First-principles data

compound; space group; functional; remark; magnetic moment [Bohr magnetons per atom]
Co3SnSi; No. 47; r2SCAN; -; 0.29
Mo2SiO5; No. 141; r2SCAN; -; 0.00
Cu5O4F; No. 1; r2SCAN+rVV10; -; 0.00
LaCoInO5; P21/c; r2SCAN+U; -; 0.03
CsVSe2; No. 122; r2SCAN+rVV10; -; 0.50
V2Mn3Ge; No. 71; r2SCAN; -; 0.83
CaBe3O4; No. 190; r2SCAN; -; 0.00
TeSe2; No. 5; r2SCAN+rVV10; -; 0.00
GdNbSiN4; No. 40; r2SCAN+rVV10; the magnetic order is undecided; 0.00
Cu2TcO3; No. 193; r2SCAN+U; -; 0.00
Na2OsNbO6; No. 14; HSE06; -; 0.00
BeTe2O3F4; No. 31; HSE06+D3; -; 0.00
HfTiMnC; I4mm; r2SCAN; -; 0.41
BaIr2Al2; No. 139; r2SCAN; -; 0.00
Mn2PdGa8; No. 123; r2SCAN; -; 0.02
VMo; No. 227; r2SCAN; -; 0.00
CuMgOF2; No. 1; r2SCAN; -; 0.00
CdFe2S4; I-42m; r2SCAN+rVV10; -; 0.00
MnRu3Ge6; No. 27; r2SCAN; -; 0.00
Mn2Al5; No. 127; r2SCAN; -; 0.68
BaZnSbTe4; I4/mcm; r2SCAN; -; 0.00
Cs4(CN)I3; No. 8; r2SCAN; -; 0.00
GeMo2O7; No. 4; r2SCAN+rVV10; the magnetic order is undecided; 0.01
YTi3Mo2Fe12; No. 189; r2SCAN; -; 1.41